Computed values

With r2SCAN, we obtain for silver copper sulfide (Cmcm) a net magnetization of 0.0 Bohr magnetons per atom.

Calculations on LaYAg2 (Fm-3m) with r2SCAN yield a r2SCAN resistivity of a square wire of width 8 nm at room temperature of 38.6 micro-ohm cm.

With r2SCAN+U, we obtain for CoNiF4 (Cmmm) a crystal density of 4.69 g cm⁻³ and an E_compound − E_competing phases of 1 meV atom⁻¹.

With r2SCAN, we obtain for K3Na3NO2Br5 (Cm) a net magnetization of 0.0 Bohr magnetons per atom.

With r2SCAN+rVV10, we obtain for SnBaGeF (P4/nmm) a heat of formation of -1.8 eV per atom.

Calculations on Al6Ga3Co2Sr (P6/mmm) with r2SCAN yield a mean atomic volume of 17 Å³ per atom.

Calculations on HgI4 (C2/c) with r2SCAN+rVV10 yield a smallest principal plasma frequency ħω_p of 0.01 eV, a solar absorptance α_s (flat surface) of 56 %, a localized surface plasmon resonance quality factor −ε_1/ε_2 at 633 nm of 0.00, a reflectance at 633 nm of 36 %, a light transmittance τ_v of a layer of thickness 10 nm under daylight illumination of 84 % and a reflectance difference between polarizations at 633 nm of 73 points.

With derived from perturbation theory for the dielectric response (r2SCAN), we obtain for Sn2KSbTe4 (C2/m) a greatest of the three principal refractive indices of 5.02 and a mean Born dynamical charge on Sb of 7.55 e.